Within transition-state theory on r²SCAN+rVV10, the reaction Mo(NtBu)2(NMe2)2 → Mo(NtBu)(NMe2)2* + NtBu* (Mo(NtBu)2(NMe2)2 = bis(tert-butylimido)bis(dimethylamido)molybdenum) at a full inhibitor layer of butylphosphonic acid (bound by BuPO3H2 → PC4H10O3* + ½ H2; 5.4 per nm²), less one molecule per cell, on clean W(110) (1.48 nm² cell, gas at 10 Pa) (remark: not checked against measurements; a surface atom is drawn up, over an unknown barrier; from a constrained structure, not a true saddle; the reference layer relaxed to a lower form; the top may be a constrained point on the way into the layer; with estimated vibrations) is found to have a log10 of the prefactor of the reaction from the adsorbed state in s⁻¹ (250 °C) of 9.3 and a log10 of the rate constant of the reaction from the adsorbed state in s⁻¹ (250 °C) of -82.7.
The reaction O-[C3H9Si]* + Mo(NMe2)4 → O-Mo(NMe2)3* + [C3H9Si]NMe2 (Mo(NMe2)4 = tetrakis(dimethylamido)molybdenum) at a full inhibitor layer of (dimethylamino)trimethylsilane (bound by SiMe3(NMe2) + H* → SiC3H9* + C2H7N; 2.8 per nm²) on amorphous SiO$_2$ with 4.1 OH/nm² (1.45 nm² cell, gas at 10 Pa) was studied in transition-state theory on r²SCAN+rVV10 (remark: not checked against measurements; one patch of a glass that a learned potential made; the slab has a lower form; with estimated vibrations), where its log10 of the prefactor of the reaction from the adsorbed state in s⁻¹ (250 °C) equals 9.9 and its log10 of the rate constant of the reaction from the adsorbed state in s⁻¹ (250 °C) equals -16.9.
The reaction Ru(dmbd)(CO)3 → C9H9O3Ru* + H* (by C-H scission; Ru(dmbd)(CO)3 = tricarbonyl(2,3-dimethylbutadiene)ruthenium) at a full inhibitor layer of butanal (bound by butanal → C4H7O* + ½ H2; 3.8 per nm²), less one molecule per cell, on clean Ru(0001) (1.57 nm² cell, gas at 10 Pa) was studied in transition-state theory on r²SCAN+rVV10 (remark: not checked against measurements; with estimated vibrations), where its log10 of the prefactor of the reaction from the adsorbed state in s⁻¹ (250 °C) equals 13.1 and its log10 of the rate constant of the reaction from the adsorbed state in s⁻¹ (250 °C) equals 1.6.
The reaction O-[C3H9Si]* + MoO2Cl2 → O-MoOCl2(O[C3H9Si])* at a full inhibitor layer of (dimethylamino)trimethylsilane (bound by SiMe3(NMe2) + H* → SiC3H9* + C2H7N; 2.0 per nm²) on beta-Si$_3$N$_4$ (0001) with 6.0 OH and 6.0 NH groups per nm² (1.50 nm² cell, gas at 10 Pa) was studied in transition-state theory on r²SCAN+rVV10 (remark: not checked against measurements; the slab has a lower form; with estimated vibrations), where its log10 of the prefactor of the reaction from the adsorbed state in s⁻¹ (400 °C) equals 12.4 and its log10 of the rate constant of the reaction from the adsorbed state in s⁻¹ (400 °C) equals -5.8.